## rhombohedral LaAlO3, point defect Au(i)
HSE06 results
remark: a further charge may be stable; a lower state may be missing; the guest may have taken a host atom's site; this method missed its lab check
lower limit of the stable charge states: -1 e

## ordered In0.25Al0.75As (P-43m, #215), point defect Ta(In), chemically ordered alloy
DD-RSH-CAM results
remark: a charge may not be stable
lower limit of the stable charge states: -1 e

## ordered Mg0.5Zn0.5Se (P-4m2, #115), point defect As(Se), chemically ordered alloy
r2SCAN+rVV10 with HSE06 band edges results
remark: a further charge may be stable; this method missed its lab check
lower limit of the stable charge states: -1 e

## ordered Hf0.5Zr0.5O2 (Cmmm, #65), point defect Re(Zr)
r2SCAN with HSE06 band edges results
remark: a charge may not be stable; the carriers may be the host's own
lower limit of the stable charge states: -3 e

## antiferroelectric PbZrO3, point defect N(i)
HSE06 results
remark: a lower state may be missing; the guest may have taken a host atom's site; a further charge may be stable; this method missed its lab check
lower limit of the stable charge states: -3 e

## rocksalt PbSe (Fm-3m, #225), point defect C(i)
r2SCAN+rVV10 with HSE06 band edges results
remark: a lower state may be missing; a further charge may be stable; this method missed its lab check
lower limit of the stable charge states: -1 e

## orthorhombic Ta3N5, point defect Pd(Ta), 4c site, 6-fold coordinated by nitrogen, average site–N distance 2.08 Å
r2SCAN with HSE06 band edges results
remark: a lower state may be missing; a further charge may be stable; a charge may not be stable
lower limit of the stable charge states: -5 e